Task: estimate the DFT-LDA result for a neutral Al-on-Bi antisite defect in rhombohedral AlBiO3 (40-atom cell, chemical potentials of the pure elements) (remark: doubtful: it includes the strain energy of another functional's geometry).
Answer: defect formation energy -2.0 eV

Q: What does DFT (PBE) give for a (100) slab of ordered Ta0.5Nb0.5N (space group Imm2, orthorhombic) (4.4 Å film)?
A: The density of states within about 0.2 eV of the Fermi level is 0.848 states/eV per atom.

Task: estimate the DFT (PBE) result for a (001) slab of FeB-type NiY (10.8 Å film) (remark: doubtful: it includes the strain energy of another functional's geometry).
Answer: surface energy 1.3 J/m²

Task: estimate the SCAN result for a neutral Sn monovacancy (V_{Sn}) in stannite SnHgCu2S4 (32-atom cell) (remark: doubtful: the moment doesn't fit the electron count, so bands are partly filled on this k-mesh).
Answer: net spin moment of the cell 0.997 μB and largest spin moment on one atom 0.061 μB

Task: estimate the revPBE+D3(BJ) result for Al3Ba3SiGe2 (space group R32, rhombohedral).
Answer: computed band gap 0.0 eV

Task: estimate the DFT (PBE) result for a (010) slab of FeB-type PtY (4.5 Å film).
Answer: density of states within about 0.2 eV of the Fermi level 0.589 states/eV per atom

Task: estimate the r2SCAN meta-GGA result for a (11-20) slab of NiPdCo (space group P3m1, trigonal) (6.5 Å film) (remark: doubtful: it includes the strain energy of another functional's geometry).
Answer: surface energy 1.8 J/m²

Q: What does DFT (PBEsol) give for Mg-site Sb (Sb_{Mg}) (site 1 of 2) in SnMg2SiN4 (space group I-4, tetragonal) (1 in 8) (remark: doubtful)?
A: The net spin moment of the cell is 0.153 μB and the largest spin moment on one atom is 0.031 μB.